{"formula": "Ag atom occupying an Ta site in amorphous Ni₅₀Ta₅₀", "case": "site-averaged", "xc": "PBEsol on r2SCAN geometries", "remark": "not checked against measurements; a learned potential made the glass; only 2 sites gave a value", "substitution energy (against bulk Ag and bulk Ta) [eV]": 0.73}
{"formula": "hexagonal BN", "case": "O-on-N substitution complexed with an O-on-N substitution, at the measured lattice, charge -1, spin 1/2, about C1 symmetry, nucleus: B with 1 O at 1.40 Å and 2 N at 1.46 to 1.50 Å, 2.14 Å from the atom with the most spin", "xc": "r2SCAN on HSE06 geometries", "quadrupole coupling eQVzz/h of ¹¹B [MHz]": 3.28, "net spin on the atom (in its Voronoi cell) [electrons]": 0.110}
{"formula": "Ta-terminated (0001) face of θ-TaN", "case": "ordered monolayer of the thiol C12H26S (R-SH → RS* + ½ H2, R = dodecyl), 5.38 molecules/nm², 2 per cell", "xc": "optB88-vdW on rev-vdW-DF2 geometries", "remark": "not checked against measurements; the uncoated surface has a lower, rebuilt form", "reaction energy per molecule (from the uncoated surface and the gas, negative if favourable) [eV]": -3.91}
{"formula": "amorphous 4:1:1 indium-gallium-zinc oxide", "case": "O atom (neighbours Zn at 2.03 Å (which has 5 O), In at 2.05 Å (4 O), In at 2.11 Å (4 O); 2.75 Å from the defect) at an O vacancy holding two H (charge 0; as two H on metals; the missing O was bonded to 4 In; nearest metals In at 2.1 Å, In at 2.2 Å, In at 2.3 Å, In at 2.4 Å and Ga at 3.2 Å)", "xc": "r2SCAN meta-GGA", "remark": "not checked against measurements; a learned potential made the glass; with the core hole its sign may differ", "initial-state O 1s binding-energy shift (relative to its element's mean in the defect-free film) [eV]": 0.00, "initial-state O 1s binding-energy shift (relative to the same atom without the defect) [eV]": 0.36}